DFT results

NaDyPd₆O₈ (Pm3̄, No. 200) by DFT (r2SCAN) -> density of states at the Fermi level 0.14 per eV per atom
SrCa2Au2 (Cmc21) by DFT (r2SCAN) -> density of states at the Fermi level 0.53 per eV per atom
Y₃CS₂ (C2/m, No. 12) by DFT (r2SCAN) -> density of states at the Fermi level 0.26 per eV per atom
NiPO4 (C2) by r2SCAN+U -> density of states at the Fermi level 0.11 per eV per atom
RhIr7 (Fm-3m) by DFT (r2SCAN) -> density of states at the Fermi level 0.92 per eV per atom
TiAl₂₈ (I4̄3m, No. 217) by DFT (r2SCAN) -> density of states at the Fermi level 0.49 per eV per atom
BaCaAu2Ge2 (P-3m1) by DFT (r2SCAN) -> density of states at the Fermi level 0.42 per eV per atom
TiW₂Ru₅B₂ (P4/mbm, No. 127) by DFT (r2SCAN) -> density of states at the Fermi level 0.34 per eV per atom
Ba4RhPd (P21/c) by DFT (r2SCAN) -> density of states at the Fermi level 0.74 per eV per atom
Ca₂Rh₅B₂Bi (P4/mbm, No. 127) by DFT (r2SCAN) -> density of states at the Fermi level 0.41 per eV per atom
CaNi₆Zn₆ (Immm, No. 71) by DFT (r2SCAN) -> density of states at the Fermi level 0.51 per eV per atom
Ca₃Pd₃Zn₂ (Cmcm, No. 63) by DFT (r2SCAN) -> density of states at the Fermi level 0.36 per eV per atom
Hf₃CoIrCuAl₃ (P6̄, No. 174) by DFT (r2SCAN) -> density of states at the Fermi level 0.21 per eV per atom
W₃CrB₃ (Cmcm, No. 63) by DFT (r2SCAN) -> density of states at the Fermi level 0.37 per eV per atom
Ta2Mo4Ga3C3 (C2/c) by DFT (r2SCAN) -> density of states at the Fermi level 0.62 per eV per atom
Th₆Si₂PTe₃ (C2/m, No. 12) by r2SCAN+rVV10 -> density of states at the Fermi level 0.56 per eV per atom
Ta₃ZnC₂ (P6₃/mmc, No. 194) by DFT (r2SCAN) -> density of states at the Fermi level 0.38 per eV per atom
V₂FePd₆ (Fmmm, No. 69) by DFT (r2SCAN) -> density of states at the Fermi level 0.55 per eV per atom
MgRh6SiAs3 (P-6m2) by DFT (r2SCAN) -> density of states at the Fermi level 0.43 per eV per atom
Sc₉MgZr₂ (P4/mmm, No. 123) by DFT (r2SCAN) -> density of states at the Fermi level 1.12 per eV per atom
Mg₂Pd₂Sn (P4/mbm, No. 127) by DFT (r2SCAN) -> density of states at the Fermi level 0.31 per eV per atom
Sc₃RuC₄ (C2/m, No. 12) by DFT (r2SCAN) -> density of states at the Fermi level 0.24 per eV per atom
Ag₇Zn₅Sn (Imm2, No. 44) by DFT (r2SCAN) -> density of states at the Fermi level 0.27 per eV per atom
Zr3Zn3O (Fd-3m) by DFT (r2SCAN) -> density of states at the Fermi level 0.60 per eV per atom